Calculated properties

Q: What does DFT-r2SCAN give for interstitial F next to interstitial H in wurtzite GaN (P63mc) (net spin 0 μB at charge +2 and 1 μB at charge +1) (remark: the same atoms are lower as another defect; it has rearranged away from the named sites; one vibration describes it poorly; from an extrapolated curve; such values missed their lab check)?
A: The Huang–Rhys factor on the q = +2 potential energy surface, starting from the q = +1 structure is 53 and the Huang–Rhys factor on the q = +1 potential energy surface, starting from the q = +2 structure is 120.

Task: estimate the DFT-HSE06 result for Mg on C's site next to Sn on C's site in C (Fd-3m) (charge -1, spin 1/2, about C1 symmetry, nucleus: Sn with 6 C at 1.99 to 2.31 Å and 1 Mg at 2.30 Å, part of the defect, 3.47 Å from the atom with the most spin) (remark: the isotropic part lacks core polarization).
Answer: ¹¹⁹Sn isotropic hyperfine parameter -68.5 MHz and ¹¹⁹Sn dipolar hyperfine coupling T (A∥ = a_iso + 2T) -7.56 MHz

Task: estimate the rev-vdW-DF2 result for the reaction H2O* → OH* + H* on Ru(10-15) precovered with 1.2 dmpd per nm² (1.69 nm² cell, dmpd: 2,4-dimethylpentadienyl) (remark: this method missed its lab check on clean surfaces' barriers).
Answer: ETS − EIS, with the adsorbed reactant as initial state 0.58 eV and ETS − E(separately adsorbed products) 1.34 eV

Task: estimate the DFT-r2SCAN result for wurtzite Al0.75Sc0.25N with Mg on 4.17% of the cation sites and Zr on 4.17% of the cation sites (stress-free, one quasi-random Al32Sc12Zr2Mg2N48 cell, uniform polarization reversal through the layered hexagonal structure) (remark: the same calculation in r2SCAN+rVV10 missed its lab check; real films switch at far lower fields).
Answer: intrinsic coercive field for forward switching, from the steepest slope of the energy path 14.3 MV/cm and Ec,int from the path's maximum slope, backward direction 13.2 MV/cm

Task: estimate the PBE0-D3(BJ)/SMD//B3LYP-D4 result for the aqueous cleavage of the Sn-O bond of SnF3-OSn(OH)3 (a cluster model of SnO2) by water (3 further explicit waters, in pure water, hydrolysis) (remark: this method missed its lab check; the metal has fewer neighbors than in many solids, so may react far more easily than its film; the metal may hold too few waters; ωB97M-V's barriers on metals are below measured ones; forms with a further bridge, which can be much lower, were left out).
Answer: Δ‡G at 25 °C (greatest increase from the reactants or any preceding local minimum) 63.1 kJ/mol and base-10 logarithm of the per-bond Eyring rate (s⁻¹) in neat water at 25 °C 1.7

Task: estimate the DFT-PBEsol result for the band of the Si-H stretch of SiH bonded to three C (the lower in wavenumber of 2 such; one mode per cell) beside the reacting site before the step SiH4(g) → SiH3* + H* (at two bonded surface atoms (bare Si and bare C)) on otherwise H-terminated 4H-SiC(11-20) (computational cell 1.1 nm² in area).
Answer: mean bond distance of the stretching bonds 1.510 Å

Q: What does DFT-r2SCAN give for interstitial In in amorphous Ru80P20 (atom relaxed after insertion at the largest voids, unweighted mean over sites) (remark: not checked against measurements; a learned potential made the glass)?
A: The formation energy in the In-rich limit (bulk In reference) is 1.31 eV.

Task: estimate the CCSD(T)//ωB97X-D3(BJ) result for the gas-phase dissociation InMe3(NCMe) → InMe3 + MeCN (NCMe: acetonitrile) (remark: not checked against measurements).
Answer: BDE at 0 K 0.48 eV

Task: estimate the harmonic transition-state theory on optB88-vdW//rev-vdW-DF2 result for the reaction MoO2I2* → MoOI2* + O* on Mo(110) precovered with 10.7 O per nm² (1.12 nm² cell) (remark: the same calculation in rev-vdW-DF2 missed its lab check on clean surfaces' barriers; the layer rearranges into a higher form than its reference, and a lower one may exist; it may split as it lands; the layer has a lower arrangement that the search missed; the barrier may be far too high, as the path may not begin at the reactant's lowest pose).
Answer: log₁₀ of the forward rate constant kf (s⁻¹) at 200 °C 7.1, log₁₀ of the forward rate constant kf (s⁻¹) at 300 °C 8.0 and log₁₀ of the forward rate constant kf (s⁻¹) at 400 °C 8.7

Task: estimate the DFT-r2SCAN result for O-site N adjacent to the H interstitial in cubic scandium oxide (lowest-energy configuration for each charge state) (remark: not checked against measurements).
Answer: lowest eigenvalue of the elastic dipole tensor in charge state 0 (positive for lattice expansion) 1.6 eV, intermediate eigenvalue of the elastic dipole tensor in charge state 0 (positive for lattice expansion) 3.2 eV and largest principal value of the elastic dipole tensor in charge state 0 (positive for lattice expansion) 6.4 eV

Task: estimate the r2SCAN with half a core hole result for a random O atom in amorphous ternary oxide containing indium and zinc in a mole ratio of 1 to 5 (undefected) (remark: such values missed their lab check; a learned potential made the glass).
Answer: centroid of the O K-edge X-ray absorption spectrum from 528 to 548 eV, broadened by 1 eV, aligned to the experimental peak of ZnO and averaged over the 6 O sites coordinated by 2 In and 2 Zn 538.72 eV, centroid of the O K-edge X-ray absorption spectrum from 528 to 548 eV, broadened by 1 eV, aligned to the experimental peak of ZnO and averaged over the 4 O sites coordinated by 1 In and 2 Zn 538.46 eV, centroid of the O K-edge X-ray absorption spectrum from 528 to 548 eV, broadened by 1 eV, aligned to the experimental peak of ZnO and averaged over the 20 O sites coordinated by 1 In and 3 Zn 538.82 eV and mean O K-edge centroid energy for O bonded to 4 Zn (16 sites, 528–548 eV window, 1 eV broadening, calibrated against the experimental ZnO peak) 538.80 eV

Task: estimate the HSE06 ΔSCF on r2SCAN+rVV10 geometries result for a surface Sn atom (bonded to 5 O, and to O of the adsorbate; 1.9 Å below the adsorbate-free surface's top heavy atom) beside the adsorbed product of the step OH* + H2O2 → OOH* + H2O on rutile SnO2(110) bearing terminal and bridging OH at 4.7 and 4.7 nm⁻² respectively (surface coverage 0.78 nm⁻²) (remark: its lab check passed, but had no case like this; the product may have lower forms).
Answer: Sn 3d5/2 BE shift from the substrate signal 0.01 eV

Task: estimate the r2SCAN+rVV10 result for an N atom (in C6H18N3Ta; bonded to 2 C and Ta; N-C 1.46 Å, N-Ta 1.94 Å) of the adsorbed product of the step O-H* + O-Ta(NMe2)4* → (O)2Ta(NMe2)3* + HNMe2 (earlier: Ta(NMe2)5 binds at O-H and loses NMe2 as HNMe2) on amorphous InGaZnO4 surface at a coverage of 6.9 OH per nm² (surface coverage 0.86 nm⁻²) (remark: one small patch, and a learned potential made the glass; the surface is metastable, as it has a lower form; the product may have lower forms).
Answer: height h above the top non-H atom of the adsorbate-free slab 1.4 Å

Q: What does HSE06-D3(BJ)//r2SCAN+rVV10 give for the reaction Ti(CF3COO)3* + CF3COOH(g) → Ti(CF3COO)4* + H* (on O) at a top Ti atom (originally bonded to 5 O) on adsorbate-free anatase TiO2(101) (periodic surface cell, 1.55 nm² in area) (remark: not checked against measurements; a state may be metastable; the last uptake includes an O atom's return to its site)?
A: The energy of reaction for ligand uptake is -1.53 eV.

Task: estimate the r2SCAN-D4//ωB97X-D3(BJ) result for the gas-phase ion-pair formation e⁻ + HfH(NMe2) → HfH⁻ + NMe2⁺ (rearranged) + e⁻ (remark: not checked against measurements; the spin-orbit correction may lower a closed shell slightly too much).
Answer: thermodynamic threshold (T = 0 K) 9.49 eV

Q: What does ωB97M-V//ωB97X-D3(BJ) give for the gas-phase ligand exchange InH2(CH3) + BH3 → InH3 + BH2CH3 (remark: not checked against measurements)?
A: The enthalpy of reaction at 298 K is -37.2 kJ/mol, the reaction Gibbs energy ΔrG at 100 °C and 1 bar is -35.7 kJ/mol, the reaction Gibbs energy ΔrG at 200 °C and 1 bar is -35.6 kJ/mol, the reaction Gibbs energy ΔrG at 300 °C and 1 bar is -35.5 kJ/mol and the reaction Gibbs energy ΔrG at 400 °C and 1 bar is -35.5 kJ/mol.

Task: estimate the LAK with a full core hole on r2SCAN geometries result for an O atom (neighbours Ga at 1.82 Å (which has 5 O), In at 2.15 Å (6 O), In at 2.30 Å (6 O), In at 2.53 Å (6 O)) in non-crystalline In–Ga–Zn oxide with [In]:[Ga]:[Zn] = 2:1:1 (defect-free quenched configuration #8, spectral broadening 1 eV, measured ZnO peak used as the energy calibration standard) (remark: such values missed their lab check; a learned potential made the glass).
Answer: O K-edge absorption onset at a cross section of 0.25 Mb 531.88 eV, O K-edge absorption centroid position in the 528–548 eV window 538.55 eV, X-ray absorption peak energy Ep (O K edge, 1st of 3 peaks) 533.5 eV, photon energy of O K-edge absorption peak 2 of 3 538.5 eV and hν at O K-edge XAS peak 3 of 3 545.6 eV

Task: estimate the rev-vdW-DF2 result for the reaction Rh(EtCp)(chd)* + O* → Rh(cyclo[C(CHCH3)CHCHCHCH])(chd)* + OH* on Rh(111) precovered with 7.6 O per nm² (1.57 nm² cell, chd: 1,3-cyclohexadiene) (remark: the layer has a lower arrangement that the search missed; the layer rearranges into a lower form than its reference; the search may have missed a lower arrangement of the layer).
Answer: C-H separation at the saddle point for the dissociating bond 1.40 Å, H–O distance in the transition state, forming bond 1.21 Å, magnitude of the TS imaginary frequency with the slab atoms held fixed 1287 cm^-1, net atomic Bader charges summed over the adsorbate in the transition state 0.11 e and ZPE(TS) − ZPE(reactant state) -0.19 eV

Task: estimate the HSE06 on r2SCAN geometries result for a hydroxyl's O at interstitial H (charge -1; with two electrons trapped on metals) in non-crystalline In–Ga–Zn oxide with [In]:[Ga]:[Zn] = 2:2:1 (remark: such values missed their lab check; a learned potential made the glass; some sites may ionize in a larger cell; some sites aren't minima in HSE06; some sites include a lasting rearrangement of the glass; most sites are probably less stable than at charge +1).
Answer: absolute value of C_Q(¹⁷O), averaged over 33 sites 5.44 MHz, min abs(C_Q) of ¹⁷O over 33 sites 1.85 MHz, maximum absolute nuclear quadrupole coupling constant C_Q of oxygen-17 among 33 sites 7.29 MHz, 1σ dispersion in the magnitude of C_Q (e²qQ/h) for ¹⁷O over 33 sites 1.11 MHz and ¹⁷O NQCC magnitude abs(C_Q), averaged over the 5 sites where it is bonded to 2 In 6.01 MHz

Task: estimate the harmonic transition-state theory on r2SCAN+rVV10//rev-vdW-DF2 result for SiHCl3* → SiCl3* + H* on Si-terminated tetragonal WSi2(112) with 14.5 preadsorbed Si atoms/nm² (slab area 1.24 × 10⁻¹⁴ cm² per cell) (remark: the same calculation in rev-vdW-DF2 missed its lab check on clean surfaces' barriers; the surface itself rearranges; the search may have missed a lower arrangement of the layer).
Answer: log10 of the backward rate constant in site⁻¹ s⁻¹ at 300 °C and unit coverages -5.3

Task: estimate the RPBE//r2SCAN+rVV10 result for the etch step (*NH)(*O)SiF2 + HF(g) → (*NH)SiF3 + *OH (HF breaking the Si-O back bond, with a neighbouring group of the surface as the proton's relay; once the site has reacted with 1 HF) on a-Si2N2O with coverages of 1.7 nm⁻² for NH2, 3.4 nm⁻² for OH and 3.4 nm⁻² for NH (the Si whose 1.62 Å bond is severed, initially bonded to F (1.58, 1.60 Å), O (1.62 Å) and N (1.68 Å), simulation cell of 1.18 nm²) (remark: not checked against measurements; one patch of a glass that a learned potential made; one site of one small amorphous model; the surface is metastable, as it has a lower form).
Answer: adsorption energy E_ads before reaction (negative = exothermic) -0.67 eV and product energy relative to the separated reactants at the best site found -0.83 eV

Q: What does ωB97M-V/SMD//B3LYP-D4 give for the first transition state in the aqueous cleavage of the Si-N bond of Si(OH)3-NHSi(NH2)3 (a cluster model of silicon nitride) by HF (3 further explicit waters, etchant at 1 mol/L, associative path; at this point: Si-F forms)?
A: The Wiberg bond index of the Si–N bond to the leaving group is 0.52, the q_IAO(central Si) is 1.88 e, the IAO charge q(N) of the leaving atom is -0.95 e and the Wiberg bond order (WBO) of the forming silicon–fluorine bond is 0.19.

Q: What does DFT-r2SCAN give for IrSi (Pnma) (MnP-type structure, axes b < a < c)?
A: The Ir Bader charge (6 Si, 2 Ir coordination) is -1.32 e and the Si Bader charge (6 Ir, 2 Si coordination) is 1.32 e.

Task: estimate the PBE0-D3(BJ)//ωB97X-D3(BJ) result for gas-phase ligand exchange between WOCl4 and Ga(CH3)3 to form WO(CH3)Cl3 and Ga(CH3)2Cl (remark: not checked against measurements).
Answer: enthalpy of reaction at 298 K -47.9 kJ/mol